Computed values

rhodium aluminide (RhAl) (space group Pm3̄m), Mn diffusion via vacancies, on Al's site, paired with a vacancy of Al by optB86b-vdW on r²SCAN geometries (remark: not checked against measurements) → solute-vacancy binding energy (positive if they attract) -0.07 eV
dititanium nitride (Ti₂N) (space group P4₂/mnm), Cr diffusion via vacancies, on Ti's site, paired with a vacancy of Ti by r2SCAN (remark: not checked against measurements) → solute-vacancy binding energy (positive if they attract) 0.25 eV
tantalum mononitride (TaN) (space group P6̄m2), Bi diffusion via vacancies, on N's site, paired with a vacancy of N by RPBE on r²SCAN geometries (remark: not checked against measurements; a structure wasn't relaxed in its final electronic state) → solute-vacancy binding energy (positive if they attract) 0.53 eV
Ti₂AlN (space group P6₃/mmc), Cd diffusion via vacancies, on Al's site, paired with a vacancy of Al by RPBE on r²SCAN geometries (remark: not checked against measurements) → solute-vacancy binding energy (positive if they attract) 0.05 eV
ScAl (space group Pm3̄m), Ir diffusion via vacancies, on Sc's site, paired with a vacancy of Sc by RPBE on r²SCAN geometries (remark: not checked against measurements; may not be converged with the cell's size) → solute-vacancy binding energy (positive if they attract) 0.14 eV
PtAl2 (space group Fm-3m), Ag migration by the vacancy mechanism, on Al's site, paired with a vacancy of Al by RPBE on r²SCAN geometries (remark: not checked against measurements) → solute-vacancy binding energy (positive if they attract) 0.06 eV
NbSi2 (space group P6222), Ni migration by the vacancy mechanism, on Nb's site, paired with a vacancy of Nb by RPBE on r²SCAN geometries (remark: not checked against measurements) → solute-vacancy binding energy (positive if they attract) 0.15 eV
titanium silicocarbide (Ti₃SiC₂) (space group P6₃/mmc), Ta diffusion via vacancies, starting from Ta on Si's site and a vacancy of Si, whose lowest pair has Ta moved to Ti's site by PBEsol on r²SCAN geometries (remark: not checked against measurements; the host rearranges differently round the pair and the lone vacancy) → solute-vacancy binding energy (positive if they attract) 0.07 eV